First-principles data

Formula  Case  Method  Remark  ΔE of passivation with a F2 molecular reference at EF = E_midgap(1L WSe2), negative = exothermic [eV]  Passivation reaction energy (negative if exothermic) from 2 HF, releasing H2 (Fermi level at mid-gap of monolayer WSe2) [eV]
(V_O + 2F) defect near the interface of amorphous Al2O3 with a WSe2 monolayer  1.7 Å into the a-Al2O3 from interface 1  HSE06+D3(BJ)  one site in one model; not checked against measurements  -9.76  -3.95